Si, nearest-neighbor O_i–N_i pair, Cs-symmetric defect, net charge -1 by PBEsol at r2SCAN's lattice => O–Si separation averaged over 2 neighbours of the defect's oxygen atom (64-site supercell, single-k-point sampling) 1.661 Å, N–Si separation averaged over 3 neighbours of the defect's nitrogen atom (64-site supercell, single-k-point sampling) 1.745 Å
amorphous InGaZnO4, Ga atom (bonded to 4 O; to 5 O without the defect; 2.29 Å from the defect) at an O vacancy (charge 0; the missing O was bonded to 1 In and 3 Ga; nearest metals Ga at 1.8 Å, Ga at 2.3 Å, Ga at 2.3 Å, In at 2.4 Å and Ga at 3.6 Å) by HSE06 on r2SCAN geometries (remark: such values missed their lab check; a learned potential made the glass; it may ionize in a larger cell) => nuclear quadrupole coupling constant C_Q of ⁷¹Ga 30.6 MHz
3R-MoS2 (R3m), interstitial Ta by G0W0@r2SCAN + r2SCAN+rVV10 relaxation energies (remark: a lower state may be missing; spin-orbit coupling matters here, and is left out; less sure for a partly filled d or f shell; a charge may not be stable; not converged with the cell's size; not checked against measurements) => (+2/+1) CTL above the VBM 0.53 eV
Mo5Si3 (No. 140), substitutional Cl (Cl_Mo) in the off-centre configuration, Mo(16k) by PBEsol (remark: not checked against measurements) => ΔEf relative to the most stable Cl site (Mo-rich limit set by E_f = 0 for a native defect) 1.29 eV, ΔEf relative to the most stable Cl site (Si-rich limit set by E_f = 0 for a native defect) 0.13 eV, relative formation energy of Cl (most stable site = 0) at chemical potentials midway between the two limits 0.13 eV
HCl decomposition (HCl* → Cl* + H*) over O-modified Mo(110) with 10.7 O adatoms per nm², periodic surface cell of 1.12 square nanometres by harmonic transition-state theory on rev-vdW-DF2 (remark: this method missed its lab check on clean surfaces' barriers; an adsorbed state may be short-lived; the layer has a lower arrangement that the search missed; the saddle is mainly another motion than the bond's breaking) => log10 k_fwd (s⁻¹) at 200 °C 9.9, log10 k_fwd (s⁻¹) at 300 °C 10.4, log10 k_fwd (s⁻¹) at 400 °C 10.7
dried amorphous SiO2, with strained, exposed Si and 1.4 free OH per nm², reaction Mo(CO)6 → Mo(CO)5* + CO, 1.45 nm² cell, gas at 10 Pa by transition-state theory on rev-vdW-DF2//r2SCAN+rVV10 (remark: not checked against measurements; one patch of a glass that a learned potential made; the slab has a lower form) => Arrhenius activation energy for desorption of the gaseous product at 250 °C 0.22 eV, log10 of the desorption rate constant of the gaseous product in s⁻¹ at 250 °C 12.9
non-crystalline In–Ga–Zn oxide with [In]:[Ga]:[Zn] = 2:1:1, In atom (bonded to 6 O; 3.03 Å from the defect) at interstitial H (charge -1; as a hydroxyl; nearest metals Zn at 2.4 Å, Ga at 2.9 Å, In at 2.9 Å, In at 2.9 Å and In at 3.0 Å) by LAK on r2SCAN geometries (remark: such values missed their lab check, which had only other elements; a learned potential made the glass; it may ionize in a larger cell; metals trap two of the electrons, and in HSE06 such forms are almost never as stable as charge +1) => ¹¹⁵In NMR quadrupolar coupling parameter C_Q 197 MHz
Ru(0001) (clean surface), inhibitor layer of chlorotrimethylsilane (bound by SiMe3Cl → SiC3H8Cl* + ½ H2), 1.57 nm² periodic slab model by optB88-vdW//r2SCAN+rVV10 (remark: r2SCAN+rVV10 missed its lab check on layers' densities and losses; a denser layer of further products may form; a molecule has in effect broken; another form might fill its gaps) => areal density at saturation (limit: no sites left, or further molecules bound more than 0.7 eV less strongly than the first) 1.9 molecules per nm²
AlN, Mg_Al by DD-RSH-CAM (remark: this method missed its lab check on levels) => zero-phonon line energy E_ZPL for capture of an electron by the defect with charge 0 5.08 eV, Franck-Condon shift dFC for capture of an electron by a center of charge 0 0.91 eV, average phonon energy for electron capture in charge state 0 74 meV, S (Huang–Rhys, lower bound) for e⁻ capture at q = 0 12.3, classical barrier for electron capture by multiphonon emission at a center of charge 0 4.74 eV, emission maximum assuming radiative electron capture by a center of charge 0 4.16 eV
gas-phase reaction Si2Cl6 + H2O → SiCl3(OH) + SiHCl3 by PBE0-D3(BJ) (remark: not checked against measurements) => ΔrH(298 K) -91.8 kJ/mol, reaction entropy change at 298 K, 1 bar 32 J/(mol K)
ZrPtGe (Pnma), r2SCAN structure, axes b < a < c by PBEsol (remark: its Fermi surface is small, so slight doping could change this greatly) => G/A (ballistic) across (001) 0.0464 ×10¹⁵ S/m², G/A (ballistic) across (100) 0.0416 ×10¹⁵ S/m², G/A (ballistic) across (010) 0.0584 ×10¹⁵ S/m², G/A (ballistic) across (110) 0.0559 ×10¹⁵ S/m², G/A (ballistic) across (101) 0.0450 ×10¹⁵ S/m², G/A (ballistic) across (011) 0.0565 ×10¹⁵ S/m²
CH3CHCHC adsorbate on a Ni/Si-terminated NiSi(010) slab (bulk axes b < a < c) by optB88-vdW//rev-vdW-DF2 (remark: the same calculation in rev-vdW-DF2 missed its lab check) => E_f (vs. CH4(g), H2(g)) 2.96 eV
single W adatom at a densely packed step edge of Ag(100) by transition-state theory on RPBE with r2SCAN+rVV10's prefactor (remark: the same calculation in r2SCAN+rVV10 missed its lab check on barriers; the adatom is metastable, as it's lower once it enters or rearranges the surface) => Γ_edge per path for hops along the step foot at 25 °C 740000 s⁻¹, Γ_edge per path for hops along the step foot at 100 °C 1.5e+07 s⁻¹, Γ_edge per path for hops along the step foot at 250 °C 4.5e+08 s⁻¹, Γ_edge per path for hops along the step foot at 400 °C 3e+09 s⁻¹
amorphous Si3N4 with 4.3×10¹⁴ cm⁻² NH2 and 4.3×10¹⁴ cm⁻² NH, reaction MoO2Br2 → MoO2Br2* (in which the surface's Si-N bond parts) at a full inhibitor layer of acetic acid (bound by AcOH + NH2* → C2H3O2* + NH3; 4.3 per nm²), 1.16 nm² periodic slab model by optB88-vdW//r2SCAN+rVV10 (remark: not checked against measurements; its edge-sharing tetrahedra may be unusually reactive; one patch of a glass that a learned potential made; the slab has a lower form) => transition-state energy relative to the separated reactants -0.07 eV, ΔE‡ (from the adsorbed state) 0.93 eV, ETS(inhibited) − ETS(uninhibited), each at its best site 0.21 eV, reaction energy from the separated reactants to the adsorbed products -1.06 eV
gas-phase ion-pair formation e⁻ + Ni(CO)(CNMe) → Ni(CNMe)⁻ + CO⁺ + e⁻, CNMe: methyl isocyanide by B2GP-PLYP-D3(BJ)//ωB97X-D3(BJ) (remark: not checked against measurements; the double hybrid and the other functionals disagree) => 0 K thermochemical threshold energy 17.79 eV
reaction cod* + O* → cyclo[CCH2CH2CHCHCH2CH2CH]* + OH* on Rh(211), cod: 1,5-cyclooctadiene by RPBE//rev-vdW-DF2 (remark: not checked against measurements) => reaction energy with each species adsorbed separately -0.12 eV
the reaction Al(N(CH3)2)Cl2* → AlCl2* + N(CH3)2* on Al/Ir-terminated IrAl(110) by rev-vdW-DF2 (remark: this method puts whole depositions too far uphill) => reaction energy with each species adsorbed separately 0.39 eV
Ta3N5 (No. 63), Mo_i by DD-RSH-CAM (remark: a lower state may be missing; less sure for a partly filled d or f shell; this method missed its lab check) => (+4/+2) CTL above the VBM 1.50 eV, (+4/+2) CTL below the CBM 0.80 eV
hydroxylated HfO2 (monoclinic) (001), 7.6 bridging OH/nm^2, reaction O-HfCl3* + H2O → O-HfCl2(OH)* + HCl (co-reactant's ligand exchange; following O-H* + HfCl4 → O-HfCl3* + HCl; the grafted Hf is bonded to two O and one OH of the surface; one surface proton has also moved), 1.06 nm² simulation cell by RPBE//r2SCAN+rVV10 (remark: not checked against measurements) => adsorption energy before reaction (negative if bound) -0.53 eV, energy of reaction between isolated reactants and isolated products 0.33 eV, reaction energy at the most stable site found, from separated reactants to separated products -0.10 eV
aqueous-phase ligand substitution step [TiO(H2O)5]²⁺ + C2H2O4 ⇄ [TiO(C2H2O4)(H2O)4]²⁺ + H2O, ligand, in any protonation state: oxalate by r2SCAN-D4/SMD//B3LYP-D4 with 12 explicit outer waters (remark: not checked against measurements, and ωB97M-V/SMD's mean absolute error on binding constants is 1.8 log units; a structure keeps a stray imaginary mode) => log K at 25 °C 2.3
the gas-phase ion-pair formation e⁻ + WO2(OMe) → WO2⁻ + OCH3⁺ (rearranged) + e⁻ by PBE0-D3(BJ)//ωB97X-D3(BJ) (remark: not checked against measurements) => 0 K thermochemical threshold energy 10.08 eV
gas-phase dissociation nacnac → CH3NC(CH3)CHC(CH3)N + CH3, parent molecule: the neutral radical of the N,N'-dimethyl-2,4-pentanediiminato ligand by B2GP-PLYP-D3(BJ)//ωB97X-D3(BJ) (remark: not checked against measurements; spin-contaminated) => BDE at 0 K 2.94 eV
t-Hf0.5Zr0.5O2 (110) slab in vacuum (P42/nmc, 2 cation layers), Miller indices referred to a 3.6 × 3.6 × 5.2 Å cell, alternating Hf and Zr planes, 2 H2O adsorbed per 26 Å² cell on each surface by one-shot HSE06 on r2SCAN+rVV10 orbitals and geometries (remark: not checked against measurements) => E_rel w.r.t. monoclinic P21/c bulk and H2O(g) at 0 K 28.6 meV per cation, parent bulk phase energy with the monoclinic (P21/c) bulk set to zero 125.9 meV per cation
non-crystalline TiO2 with 4.1 surface OH groups per square nanometer, reaction O-H* + HfCl4 → O-HfCl3* + HCl at a full inhibitor layer of acetylacetone (enol) (bound by Hacac + OH* → C5H7O2* + H2O; 2.0 per nm²), less one molecule per cell,, 1.46 nm² slab cell, gas phase at 10 Pa by transition-state theory on HSE06-D3(BJ)//r2SCAN+rVV10 (remark: not checked against measurements; one patch of a glass that a learned potential made; with estimated vibrations) => log10 of the site-normalized net reaction rate in s⁻¹ at 150 °C, with competing channels neglected 3.1, log10 of the site-normalized net reaction rate in s⁻¹ at 250 °C, with competing channels neglected 4.1, log10 of the site-normalized net reaction rate in s⁻¹ at 350 °C, with competing channels neglected 4.1
t-ZrO2 (101) slab in vacuum (P42/nmc, 3 cation layers), pristine surface, indexed using lattice parameters 3.6, 3.6 and 5.2 Å by r2SCAN+rVV10 (remark: the same calculation in HSE06 missed its lab check; the k-mesh can miss a band edge) => bulk-referenced ionization potential (average of the two surfaces) 7.60 eV
bare Cu(111), MoO2Cl2 adsorbed on a full inhibitor layer of butanethiol (bound by BuSH → C4H9S* + ½ H2; 6.1 per nm²), 1.48 nm² cell by rev-vdW-DF2//r2SCAN+rVV10 (remark: not checked against measurements) => molecular adsorption energy, E(surface + molecule) − E(surface) − E(molecule) -0.50 eV
WZ AlN(0001) between (0001)-oriented zirconium plates with no voltage across them, 8 cation planes thick, hcp Zr strained to fit the film, single domain by LDA on r2SCAN+rVV10 geometries (remark: the same calculation in r2SCAN+rVV10 missed its lab check; an electrode reconstructed; an interface reacted; includes any change in the interface's bonding) => n-type Schottky barrier for P away from the electrode relative to P toward it -0.44 eV
Re (No. 194), 1/3[-12-10](10-10) slip, ε∥ = −2% (biaxial, in-plane, tension positive) by PBEsol on r2SCAN geometries (remark: not checked against measurements) => unstable stacking fault energy γ_usf with relaxation only normal to the slip plane 789 mJ/m²
Bi2LaLi (No. 129), r2SCAN-relaxed structure by r2SCAN + Boltzmann transport with a constant mean free path (remark: this method missed its lab check; without dispersion, so weakly bound layers or chains may lie too far apart; the bands' parts of the mean Hall coefficient nearly cancel, so unequal scattering could change even its sign; so anisotropic that a polycrystal's value can lie far from the mean) => weak-field ordinary Hall coefficient at 295 K with the magnetic field along the a axis -3.51 ×10⁻¹⁰ m³/C, low-field ordinary Hall coefficient RH at 295 K for B ∥ c 5.08 ×10⁻¹⁰ m³/C, orientationally averaged weak-field ordinary Hall coefficient at 295 K -0.648 ×10⁻¹⁰ m³/C
amorphous Al2O3 with 7.2 OH per nm², F atom (bonded to Xe, and to Al of the surface) of intact adsorbed XeF2, coverage 0.90 per nm² by r2SCAN on r2SCAN+rVV10 geometries (remark: one small patch, and a learned potential made the glass; the surface is metastable, as it has a lower form; at best metastable, as a reacted form is lower) => ground-state q_Bader(F) -0.71 e
bare cubic TaN(100), distorted, Mo(CO)6 adsorbed, 1.54 nm² cell by transition-state theory on r2SCAN+rVV10 (remark: not checked against measurements; a structure isn't fully relaxed; the ideal slab's distortion is peculiar to this cell) => molecular desorption activation energy from the local Arrhenius slope at 250 °C 3.64 eV, log10 of the attempt frequency for molecular desorption in s⁻¹ at 250 °C 22.0, log10(k_des/s⁻¹) for molecular desorption at 150 °C -21.4, log10(k_des/s⁻¹) for molecular desorption at 250 °C -13.1, log10(k_des/s⁻¹) for molecular desorption at 350 °C -7.5, log10(k_des/s⁻¹) for molecular desorption at 450 °C -3.5
wurtzite AlN in which Zn replaces 8.33% of the cations and O replaces 8.33% of the anions, zero stress, one Al44Zn4N44O4 SQS supercell, best unconstrained minimum-energy path found for switching 48 f.u. by HSE06 on r2SCAN+rVV10 geometries (remark: not checked against measurements) => polarization switching barrier 85.4 meV per formula unit